According to PET-OMat-S (machine-learned potential), monoclinic NiCo2VTa2 in C2/m has an arithmetic mean of the Voigt and Reuss shear moduli of 99.36 GPa, a polycrystalline Young's modulus (Hill) of 258.1 GPa, a ν_VRH of 0.299, a longitudinal wave speed cL in a polycrystal of 5.313 km s⁻¹, an aggregate shear-wave velocity VS of 2.845 km s⁻¹ and a Debye temperature derived from elastic moduli of 399.4 K. At the SevenNet-0 (machine-learned potential) level, Ru4Cu3NiP4 in P-43m shows an arithmetic mean of the Voigt and Reuss shear moduli of 34.16 GPa, a polycrystalline Young's modulus (Hill) of 96.73 GPa, an elastic tensor component C11 of 253.0 GPa, an elastic tensor component C12 of 160.4 GPa, an elastic tensor component C44 of 27.83 GPa and a ν_VRH of 0.416. At the rigid-ion Morse (force field) level, trigonal CaSr2O3 in P-3m1 shows an arithmetic mean of the Voigt and Reuss shear moduli of 48.00 GPa, a polycrystalline Young's modulus (Hill) of 121.9 GPa, an elastic tensor component C11 of 147.0 GPa, an elastic tensor component C12 of 50.33 GPa, an elastic tensor component C13 of 66.02 GPa and an elastic tensor component C33 of 135.4 GPa. At the PET-MAD-S 1.6 (machine-learned potential) level, tetragonal Ga3BaSi in I4mm shows an arithmetic mean of the Voigt and Reuss shear moduli of 26.92 GPa, a polycrystalline Young's modulus (Hill) of 68.99 GPa, an elastic tensor component C11 of 71.19 GPa, an elastic tensor component C12 of 52.67 GPa, an elastic tensor component C13 of 33.70 GPa and an elastic tensor component C33 of 90.86 GPa. At the DFT-PBEsol level, orthorhombic GaAl3PAsSb2 in Amm2 shows an arithmetic mean of the Voigt and Reuss shear moduli of 35.08 GPa, a polycrystalline Young's modulus (Hill) of 88.86 GPa, a frequency of the highest optical mode at Γ in the computed cell of 379.5 cm-1, a ΔH_mix relative to Ga4PAsSb2 (Amm2) and Al4PAsSb2 (Amm2) of 6.857 meV atom⁻¹, a ν_VRH of 0.267 and an empirical Vickers hardness estimate of 5.297 GPa. According to DFT-HSE06, tetragonal AlInS2 in I4/mcm has an arithmetic mean of the Voigt and Reuss shear moduli of 26.53 GPa, a polycrystalline Young's modulus (Hill) of 64.55 GPa, an elastic tensor component C11 of 67.96 GPa, an elastic tensor component C12 of 21.67 GPa, an elastic tensor component C13 of 10.54 GPa and an elastic tensor component C33 of 128.0 GPa. At the SevenNet-l3i5 (machine-learned potential) level, monoclinic YAcRb2Se4 in P2/m shows an arithmetic mean of the Voigt and Reuss shear moduli of 16.36 GPa, a polycrystalline Young's modulus (Hill) of 41.31 GPa, a ν_VRH of 0.262, a longitudinal wave speed cL in a polycrystal of 3.232 km s⁻¹, an aggregate shear-wave velocity VS of 1.835 km s⁻¹ and a Debye temperature derived from elastic moduli of 186.9 K. According to PET-MAD-S 1.6 (machine-learned potential), trigonal AlGa2AsSb2 in P3m1 has an arithmetic mean of the Voigt and Reuss shear moduli of 31.49 GPa, a polycrystalline Young's modulus (Hill) of 79.04 GPa, an elastic tensor component C11 of 98.65 GPa, an elastic tensor component C12 of 32.40 GPa, an elastic tensor component C13 of 27.81 GPa and an elastic tensor component C33 of 111.3 GPa. At the DFT-PBEsol level, tetragonal MgCs2I4 in I4/mmm shows an arithmetic mean of the Voigt and Reuss shear moduli of 4.90 GPa, a polycrystalline Young's modulus (Hill) of 13.10 GPa, an elastic tensor component C11 of 26.49 GPa, an elastic tensor component C12 of 5.58 GPa, an elastic tensor component C13 of 7.62 GPa and an elastic tensor component C33 of 26.15 GPa. According to DFT-PBEsol, tetragonal Ga6HfY in P4/mmm has an arithmetic mean of the Voigt and Reuss shear moduli of 41.27 GPa, a polycrystalline Young's modulus (Hill) of 107.4 GPa, an elastic tensor component C11 of 152.6 GPa, an elastic tensor component C12 of 59.52 GPa, an elastic tensor component C13 of 61.47 GPa and an elastic tensor component C33 of 140.8 GPa. At the DFT (LDA) level, Cu2HgSnSSe3 in Cm shows an arithmetic mean of the Voigt and Reuss shear moduli of 24.04 GPa, a polycrystalline Young's modulus (Hill) of 64.73 GPa, a frequency of the highest optical mode at Γ in the computed cell of 306.7 cm-1, a ν_VRH of 0.346, a longitudinal wave speed cL in a polycrystal of 3.955 km s⁻¹ and an aggregate shear-wave velocity VS of 1.918 km s⁻¹. At the PET-OMat-S (machine-learned potential) level, tetragonal ZnPdF4 in I-4 shows an arithmetic mean of the Voigt and Reuss shear moduli of 5.00 GPa, a polycrystalline Young's modulus (Hill) of 13.25 GPa, an elastic tensor component C11 of 42.40 GPa, an elastic tensor component C12 of -1.83 GPa, an elastic tensor component C13 of 13.59 GPa and an elastic tensor component C33 of 10.88 GPa. According to PET-MAD-S 1.6 (machine-learned potential), RbCaAt3 in P63/mmc has an arithmetic mean of the Voigt and Reuss shear moduli of 4.92 GPa, a polycrystalline Young's modulus (Hill) of 12.73 GPa, an elastic tensor component C11 of 22.34 GPa, an elastic tensor component C12 of 5.90 GPa, an elastic tensor component C13 of 3.32 GPa and an elastic tensor component C33 of 22.34 GPa. At the DFT-PBEsol level, orthorhombic GaAlSrPo4 in I222 shows an arithmetic mean of the Voigt and Reuss shear moduli of 15.35 GPa, a polycrystalline Young's modulus (Hill) of 38.60 GPa, a ν_VRH of 0.257, a longitudinal wave speed cL in a polycrystal of 2.576 km s⁻¹, an aggregate shear-wave velocity VS of 1.472 km s⁻¹ and a Debye temperature derived from elastic moduli of 150.1 K. According to PET-OMat-S (machine-learned potential), trigonal W3Ta2Hf in P-3m1 has an arithmetic mean of the Voigt and Reuss shear moduli of 52.12 GPa, a polycrystalline Young's modulus (Hill) of 144.4 GPa, an elastic tensor component C11 of 275.5 GPa, an elastic tensor component C12 of 176.8 GPa, an elastic tensor component C13 of 175.5 GPa and an elastic tensor component C33 of 285.6 GPa. According to PET-OMat-S (machine-learned potential), AlIn2Se2S2 in C2/m has an arithmetic mean of the Voigt and Reuss shear moduli of 28.72 GPa, a polycrystalline Young's modulus (Hill) of 71.56 GPa, a frequency of the highest optical mode at Γ in the computed cell of 251.2 cm-1, a ΔH_mix relative to In3Se2S2 (C2/m) and Al3Se2S2 (C2/m) of 36.58 meV atom⁻¹, a ν_VRH of 0.246 and a longitudinal wave speed cL in a polycrystal of 4.145 km s⁻¹. According to PET-OMAD-S (machine-learned potential), rhombohedral Zn6Ru2Cd3Ca in R3m has an arithmetic mean of the Voigt and Reuss shear moduli of 37.21 GPa, a polycrystalline Young's modulus (Hill) of 99.47 GPa, a frequency of the highest optical mode at Γ in the computed cell of 286.1 cm-1, a ΔH_mix relative to Ca2RuZn3 (R-3m) and Cd2RuZn3 (R-3m) of -30.91 meV atom⁻¹, a ν_VRH of 0.337 and a longitudinal wave speed cL in a polycrystal of 4.271 km s⁻¹. According to SevenNet-0 (machine-learned potential), Ti2NiAu in P4mm has an arithmetic mean of the Voigt and Reuss shear moduli of 24.43 GPa, a polycrystalline Young's modulus (Hill) of 69.35 GPa, an elastic tensor component C11 of 146.3 GPa, an elastic tensor component C12 of 141.0 GPa, an elastic tensor component C13 of 124.3 GPa and an elastic tensor component C33 of 240.8 GPa. At the MACE-MPA-0+D3(BJ) (machine-learned potential) level, monoclinic CdZnOS in Cc shows an arithmetic mean of the Voigt and Reuss shear moduli of 22.81 GPa, a polycrystalline Young's modulus (Hill) of 62.99 GPa, a frequency of the highest optical mode at Γ in the computed cell of 455.4 cm-1, a ΔH_mix relative to Cd2OS (I-42d) and Zn2OS (I-42d) of -9.419 meV atom⁻¹, a ν_VRH of 0.381 and a longitudinal wave speed cL in a polycrystal of 4.709 km s⁻¹. At the PET-OMat-S (machine-learned potential) level, orthorhombic CdMg3O4 in Pmm2 shows an arithmetic mean of the Voigt and Reuss shear moduli of 47.05 GPa, a polycrystalline Young's modulus (Hill) of 124.4 GPa, a ν_VRH of 0.322, a longitudinal wave speed cL in a polycrystal of 6.628 km s⁻¹, an aggregate shear-wave velocity VS of 3.396 km s⁻¹ and a Debye temperature derived from elastic moduli of 485.6 K. According to PET-OMat-S (machine-learned potential), orthorhombic Ni5Pd in Cmmm has an arithmetic mean of the Voigt and Reuss shear moduli of 82.09 GPa, a polycrystalline Young's modulus (Hill) of 216.0 GPa, a ν_VRH of 0.316, a longitudinal wave speed cL in a polycrystal of 5.650 km s⁻¹, an aggregate shear-wave velocity VS of 2.932 km s⁻¹ and a Debye temperature derived from elastic moduli of 431.7 K. According to PET-OMat-S+D3(BJ) (machine-learned potential), monoclinic Al4In2Se3S3 in Cm has an arithmetic mean of the Voigt and Reuss shear moduli of 14.06 GPa, a polycrystalline Young's modulus (Hill) of 35.15 GPa, a frequency of the highest optical mode at Γ in the computed cell of 455.8 cm-1, a ΔH_mix relative to InAl2S3 (C2/m) and InAl2Se3 (C2/m) of -7.446 meV atom⁻¹ and a ν_VRH of 0.250. At the PET-MAD-S 1.6 (machine-learned potential) level, Hg4SSe2Te in P-4m2 shows an arithmetic mean of the Voigt and Reuss shear moduli of 13.52 GPa, a polycrystalline Young's modulus (Hill) of 36.87 GPa, an elastic tensor component C11 of 69.94 GPa, an elastic tensor component C12 of 26.21 GPa, an elastic tensor component C13 of 40.12 GPa and an elastic tensor component C33 of 54.41 GPa. At the PET-OMat-S (machine-learned potential) level, Cd5MgS4Te2 in P3m1 shows an arithmetic mean of the Voigt and Reuss shear moduli of 16.03 GPa, a polycrystalline Young's modulus (Hill) of 43.01 GPa, an elastic tensor component C11 of 65.51 GPa, an elastic tensor component C12 of 35.56 GPa, an elastic tensor component C13 of 32.55 GPa and an elastic tensor component C33 of 73.95 GPa. According to PET-MAD-S 1.6 (machine-learned potential), tetragonal AlAgAu2 in P4/mmm has an arithmetic mean of the Voigt and Reuss shear moduli of 23.81 GPa, a polycrystalline Young's modulus (Hill) of 66.56 GPa, an elastic tensor component C11 of 121.4 GPa, an elastic tensor component C12 of 101.8 GPa, an elastic tensor component C13 of 101.2 GPa and an elastic tensor component C33 of 126.2 GPa. According to SevenNet-l3i5 (machine-learned potential), tetragonal Pd5AgV2 in I4/mmm (remark: not the ground state) has an arithmetic mean of the Voigt and Reuss shear moduli of 56.08 GPa, a polycrystalline Young's modulus (Hill) of 150.8 GPa, an elastic tensor component C11 of 247.8 GPa, an elastic tensor component C12 of 89.96 GPa, an elastic tensor component C13 of 141.9 GPa and an elastic tensor component C33 of 213.7 GPa. At the PET-MAD-S 1.6 (machine-learned potential) level, Hg3Be3Se4Te2 in P3m1 shows an arithmetic mean of the Voigt and Reuss shear moduli of 21.66 GPa, a polycrystalline Young's modulus (Hill) of 56.93 GPa, an elastic tensor component C11 of 71.60 GPa, an elastic tensor component C12 of 33.20 GPa, an elastic tensor component C13 of 36.21 GPa and an elastic tensor component C33 of 117.8 GPa. At the SevenNet-l3i5 (machine-learned potential) level, monoclinic W3TaNb8 in C2/m shows an arithmetic mean of the Voigt and Reuss shear moduli of 34.83 GPa, a polycrystalline Young's modulus (Hill) of 98.80 GPa, a frequency of the highest optical mode at Γ in the computed cell of 211.2 cm-1, a ΔH_mix relative to Nb2W (I4/mmm) and Nb2Ta (I4/mmm) of -0.145 meV atom⁻¹, a ν_VRH of 0.418 and a longitudinal wave speed cL in a polycrystal of 4.660 km s⁻¹. At the PET-OMAD-S (machine-learned potential) level, trigonal Hg2Cd3MgS6 in P3m1 shows an arithmetic mean of the Voigt and Reuss shear moduli of 15.31 GPa, a polycrystalline Young's modulus (Hill) of 42.28 GPa, an elastic tensor component C11 of 80.82 GPa, an elastic tensor component C12 of 52.71 GPa, an elastic tensor component C13 of 43.37 GPa and an elastic tensor component C33 of 90.19 GPa. At the DFT-PBEsol level, orthorhombic Al2Ga2N3P in Cmm2 shows an arithmetic mean of the Voigt and Reuss shear moduli of 82.76 GPa, a polycrystalline Young's modulus (Hill) of 209.8 GPa, a ν_VRH of 0.268, an empirical Vickers hardness estimate of 12.50 GPa and a longitudinal wave speed cL in a polycrystal of 7.819 km s⁻¹. According to BLYP, PdTl2Cl6 in Fm-3m has an arithmetic mean of the Voigt and Reuss shear moduli of 5.03 GPa, a polycrystalline Young's modulus (Hill) of 13.42 GPa, an elastic tensor component C11 of 19.14 GPa, an elastic tensor component C12 of 10.78 GPa and an elastic tensor component C44 of 5.69 GPa. According to MACE-MPA-0 (machine-learned potential), monoclinic AgHf in P21/m has an arithmetic mean of the Voigt and Reuss shear moduli of 20.55 GPa, a polycrystalline Young's modulus (Hill) of 57.34 GPa, a ν_VRH of 0.395, a longitudinal wave speed cL in a polycrystal of 3.161 km s⁻¹, an aggregate shear-wave velocity VS of 1.317 km s⁻¹ and a Debye temperature derived from elastic moduli of 163.2 K.